First-principles data

Cd2SiTe4 [I-42m] (temperature: 300, doping: 20) was studied in r2SCAN's bands with HSE06's correction to the gap (with spin-orbit coupling), where its computed signed energy gap E_g including SOC (negative for overlapping bands) equals 2.18 eV.
Within derived from DFT (r2SCAN), NdScO3 [Pnma] (remark: 4f levels left out) is found to have a band gap of the r2SCAN starting point for G0W0 of 4.92 eV.
A (001)-oriented surface of Th2OsSn [P2_1/m] was studied in r2SCAN+rVV10, where its WF equals 2.95 eV.
Within r2SCAN, ZnMnCr4S8 [F-43m] is found to have a computed energy band gap of 0.99 eV.